First-principles data

| formula | space group | case | theory | remark | result |
|---|---|---|---|---|---|
| Ag3Au3Sn4Sb4 | P-1 | - | DFT (r2SCAN) | - | volume 24.5 Å^3/atom |
| NbNi₂TiZn₂ | - | (101̄0)-oriented slab, thickness ≈ 15 Å, Pd substituted for the outermost Ni | DFT (PBEsol) | - | calculated band gap 0.00 eV |
| Ba₂Cu₂O₃ | - | (100)-oriented slab, thickness: approx. 13 Å, indexing: ordered cell, substitution: Pb for outermost Ba | DFT-LDA | - | E_vac − E_CBM 3.63 eV |
| C₄Ge₇Si₃ | Cm | - | hybrid DFT (HSE06) | - | electronic DOS in a window of about ±0.4 eV centered on the Fermi energy 0.110 states/eV per atom |
| InS₂SiTe | - | ultrathin sheet | DFT (r2SCAN) | - | ionisation energy 6.11 eV |
| NbSbZr | Pnma | - | optB88-vdW | doubtful: it includes the strain energy of another functional's geometry | E_f -0.41 eV atom⁻¹ |
| Mo₃NbS₂Se₆ | P3m1 | neutral Mo-site vacancy (site 3 of 3), 36 atoms per supercell, pure elements as reference | PET-MAD-S 1.6 (machine-learned potential) | doubtful: it includes the strain energy of another functional's geometry | E_f 5.42 eV |
| NV | I4₁md | (110) slab, 4.7 Å slab | r²SCAN+rVV10 | - | ionisation energy 3.39 eV |
| Ga₄P₃Sb | Amm2 | - | hybrid DFT (HSE06) | - | calculated largest energy gap near the Fermi level 0.883 eV; calculated ε(lowest unoccupied) − ε(highest occupied) 0.883 eV |
| AlIn₂Sb₃ | Cmc2₁ | - | hybrid DFT (HSE06) | - | calculated band gap 0.00 eV |
| HfGe3O8 | P2/m | neutral Hf vacancy, 48-atom cell, from the pure elements | DFT (r2SCAN) | doubtful | E_f 16.17 eV |
| Ir₂Si₂U | P4/nmm | (100) slab, 6.1 Å slab | DFT (PBEsol) | not the ground state | work function φ 4.34 eV |
| NiSi₂Y₆ | P6̄2m | - | DFT (PBEsol) | - | E_f -0.47 eV atom⁻¹ |
| HfSe₂ | R3̄m | ultrathin sheet, 1 monolayer | r²SCAN+D3(BJ) | - | E_f -1.47 eV atom⁻¹ |
| Hf₃N | P6₃22 | (112̄0) slab, 13.8 Å slab | hybrid DFT (HSE06) | - | calculated band gap 0.00 eV |
| Cs5HF4 | I4/m | (110) surface, 13.4 Å film | hybrid DFT (HSE06) | - | calculated min. direct gap 3.778 eV |
| HfS₆VZr | P312 | - | rVV10 | - | volume 21.2 Å^3/atom |
| NiPt₂Si₃Ti₃ | P3m1 | neutral Ni-site vacancy, 36 atoms per supercell, pure elements as reference | r²SCAN+rVV10 | - | E_f 2.61 eV |
| GaLaSe₂ | C2 | neutral La-site vacancy, 32 atoms per supercell, pure elements as reference | r²SCAN+D3(BJ) | doubtful: it includes the strain energy of another functional's geometry | E_f 6.33 eV |
| Al₂LaY | P4/mmm | In substituting for Al, 1-in-16 replacement | hybrid DFT (HSE06) | - | electronic DOS in a window of about ±0.4 eV centered on the Fermi energy 0.359 states/eV per atom |
| Ga₂In | Fd3̄m | Sn substituting for Ga, 1-in-16 replacement | optB88-vdW | doubtful: it includes the strain energy of another functional's geometry | energy of substitution -0.02 eV |
| SnTe₄Zr | Cmc2₁ | ultrathin sheet, 1 monolayer | rev-vdW-DF2 | - | E_f -0.45 eV atom⁻¹ |
| MgPdPtZr | F4̄3m | neutral Pd-on-Pt antisite defect, 32 atoms per supercell, pure elements as reference | r²SCAN+rVV10 | - | E_f 0.75 eV |
| Au4SnGeSb2 | Imma | - | HISS | - | calculated band gap 0.00 eV |
| L12 Ni₃Pt | - | Rh substituting for Pt, 1-in-8 replacement | DFT (r2SCAN) | doubtful: it includes the strain energy of another functional's geometry | energy of substitution 0.39 eV |
| GeNiP₃ | Cc | - | PET-OMat-S (machine-learned potential) | - | volume 16.3 Å^3/atom |
| C₃Hf₂Mo₂Si | P3m1 | P substituting for C (site 1 of 6), doped with 16.7% phosphorus | DFT (r2SCAN) | - | cell parameter a 3.225 angstrom; lattice parameter c 23.64 angstrom; average nearest-neighbor distance at the 6-coordinate dopant site 2.640 angstrom; relative change in volume per atom 5.222 % |
| F₃FeNa | Pnma | (100) slab, 8.5 Å slab | hybrid DFT (HSE06) | - | magnetization M 0.80 Bohr magnetons per atom |
| CoNiCu4 | R-3m | - | SevenNet-l3i5 (machine-learned potential) | - | E_f 0.48 eV atom⁻¹ |
| RaAlSiH | P3m1 | - | DFT (r2SCAN) | - | optical transition energy (median) 3.087 eV |
| AlAs₆Ga₃In₂ | P2 | neutral As-site vacancy (next to 2 Ga and 2 In), 24 atoms per supercell, pure elements as reference | hybrid DFT (HSE06) | doubtful: it includes the strain energy of another functional's geometry | E_f 3.03 eV |
| Nb2CuAl3 | R-3m | neutral Al vacancy, 24-atom cell, from the pure elements | r²SCAN+SOC | doubtful: it includes the strain energy of another functional's geometry | E_f 3.21 eV |